Calculations on O-deficient, Y-doped monoclinic ZrO2 (P21/c), 6.25% of cation sites holding Y and 1.56% of O sites empty for charge neutrality (clamped to the polar phase's (111) plane at +3% biaxial strain, in its own lowest orientation, one quasi-random Zr30Y2O63 cell) with r²SCAN+rVV10 (remark: not checked against measurements) yield a direction-averaged clamped-strain static permittivity of 20.9, an out-of-plane static dielectric constant (constant strain, long axis ~55° and twofold axis ~55° from the film normal, normal inside the obtuse angle) of 20.9, an ε_∞ (mean) of 4.90, a lowest principal static dielectric constant at constant strain of 17.7, a middle eigenvalue of the static dielectric tensor at fixed strain of 21.9 and a maximum principal value of the clamped static dielectric tensor (constant strain) of 23.2.

With optB88-vdW//r²SCAN+rVV10, we obtain for the reaction MoCl5 → MoCl5* (between the inhibitors) at a full inhibitor layer of 1-octanethiol (bound by OctSH → C8H17S* + ½ H2; 5.9 per nm²), less one molecule per cell, on bare Mo(110) slab (1.54 nm² cell) (remark: not checked against measurements; the inhibitors move aside, over an unknown barrier; the reference layer relaxed to a lower form; the top may be a constrained point on the way into the layer) an apparent barrier (transition state vs. separated reactants) of -0.32 eV.